Calculations on MnMo2O4 (space group I41/amd, tetragonal) with r²SCAN+U yield a net moment of 0.00 μB per atom.
With r²SCAN+rVV10, we obtain for MnFeGe (space group P-3m1) a computed band gap of 0.00 eV.
Calculations on CoFe3O6 (space group Cm, monoclinic) with HSE06 hybrid DFT yield a computed least direct gap of 3.16 eV, a density of 5.10 g/cm³ and an energy above competing phases of 83 meV/atom.
Calculations on KFeH3 (space group P63/mmc, hexagonal) with DFT (PBE) yield a net moment of 0.36 μB per atom.
Calculations on MnPdF5 (space group P-1, triclinic) with r2SCAN meta-GGA yield a density of 4.48 g/cm³, an energy above competing phases of 59 meV/atom and a cohesive energy of 3.85 eV/atom.
With DFT (PBE), we obtain for TiBi (space group P4/nmm, tetragonal) a net moment of 0.00 μB per atom.
Calculations on YAuGe (space group P-6m2) with r2SCAN meta-GGA yield a density of 9.51 g/cm³, an energy above competing phases of 23 meV/atom, a cohesive energy of 4.70 eV/atom and a states at Fermi level of 0.14 per eV per atom.
With r2SCAN meta-GGA, we obtain for Mo4CrGeB2 (space group I4/mcm, tetragonal) (spin-paired calculation) a shear modulus of 134 GPa and a Young's modulus of 346 GPa.